Simulation summary

| Compound | Space group | Case | Method | Remark | Result |
|---|---|---|---|---|---|
| BeZnS₂ | Pmc2₁, #26 | - | PBEsol | - | bulk modulus 87 GPa |
| MnPt₈ | I4/mmm, #139 | - | PBEsol | - | transverse speed of sound in a polycrystal 2.073 km/s; elastic Debye temperature 282.9 K |
| Au₂Si | Cmc2₁, #36 | - | r2SCAN | - | density 12.73 g/cm³; mean distance to the nearest neighbour 2.511 Å; lattice constant a 2.901 Å; lattice constant b 12.12 Å; lattice constant c 6.261 Å; shortest distance from Au to another atom 2.503 Å |
| Lu₂Pd₂Si | Immm, #71 | - | PBEsol | without LO-TO splitting | highest zone-center phonon frequency 339 cm⁻¹ |
| Ni₅Ag | P4/mmm, #123 | - | EAM (force field) | - | bulk modulus 132 GPa |
| Ta₂CoNi₃ | R3̄m, #166 | - | SevenNet-l3i5 (machine-learned potential) | - | lowest optical phonon at the zone centre (negative if imaginary) 54.79 cm⁻¹ |
| Al₅N₂P₂Sb | R3m, #160 | - | r2SCAN | - | density 3.318 g/cm³; mean distance to the nearest neighbour 2.120 Å; lattice constant a 3.598 Å; lattice constant c 46.42 Å; mean distance from the Al site to its first shell of neighbours 2.160 Å |
| PdAl | P2₁3, #198 | +0.75% shear strain between [110] and [001] | MACE-MPA-0 (machine-learned potential) | without LO-TO splitting | highest zone-center phonon frequency 300 cm⁻¹ |